Calculated properties

Q: What does RPBE give for diffusion of the Si vacancy along the coincidence interface of tetragonal MoSi2(110) with Ta-terminated WC-type TaN(0001) (periodic interface cell with 4:9 surface cells, 0.1° between the lattices, TaN strain 2.8% × 2.5%) (remark: the same calculation in r2SCAN missed its lab check; an idealized interface)?
A: The defect segregation energy with respect to bulk MoSi2 (negative = bound) is -1.72 eV.

Q: What does r²SCAN give for diffusion of the Si vacancy along the (103)[010] symmetric tilt grain boundary in C11b MoSi2 (remark: not checked against measurements)?
A: The defect segregation energy with respect to bulk MoSi2 (negative = bound) is -2.02 eV.